DFT results

formula & space group & theory & result \\
\hline
Tm$_6$Ni$_2$Ga & Immm & DFT-r2SCAN & g(E$_F$) 0.74 per eV per atom \\
La$_2$Pd$_6$Ge$_3$ & P$\bar{6}$2m & DFT-r2SCAN & intensity reflection coefficient at 450 nm 50 %; intensity reflection coefficient at 550 nm 53 %; intensity reflection coefficient at 633 nm 53 %; intensity reflection coefficient at 650 nm 54 % \\